Calculated properties

A sheet of ZrSnS4 (space group C2/c) (1 layer) was studied in TM, where its directionally averaged hole effective mass (harmonic mean) equals 0.502 m₀.